Calculated properties

| Compound | System | Theory | Remark | Initial-state In 1s core-level shift (CLS) from the mean In binding energy in the defect-free film [eV] | Initial-state In 1s core-level shift (CLS) from the same atom's binding energy in the pristine structure [eV] |
|---|---|---|---|---|---|
| reduced-density amorphous InGaZnO4 (ρ = 4.75 g cm⁻³) | In atom (bonded to 4 O; 2.59 Å from the defect) at interstitial H (charge +1; as a hydroxyl; nearest metals In at 2.6 Å, In at 2.6 Å, Zn at 3.7 Å, Zn at 3.7 Å and Zn at 3.8 Å) | DFT (r2SCAN) | not checked against measurements; a learned potential made the glass; without the cell's charged background, about 0.2 eV higher per unit of positive charge; with the core hole its sign may differ | 0.51 | 0.19 |
| amorphous In-Ga oxide (In:Ga = 3:1) | In atom (bonded to 6 O; 3.47 Å from the defect) at interstitial H (charge +1; as a hydroxyl; nearest metals Ga at 2.4 Å, In at 2.5 Å, Ga at 2.5 Å, In at 2.5 Å and In at 2.6 Å) | DFT (r2SCAN) | not checked against measurements; a learned potential made the glass; the structure isn't a minimum in HSE06; without the cell's charged background, about 0.2 eV higher per unit of positive charge; with the core hole its sign may differ | 0.37 | 0.14 |